DFT results

orthorhombic Ni3Pt3Al2 (No. 69) / PBEsol (remark: doubtful: the cell and its end members may not have kept one structure) / energy of mixing from Ni3Al and Pt3Al in the Pm-3m structure: -38.71 meV/atom
tetragonal NiPt5Al2 (No. 139) / EAM (force field) (remark: doubtful: the cell and its end members may not have kept one structure) / energy of mixing from Ni3Al and Pt3Al in the Pm-3m structure: -41.48 meV/atom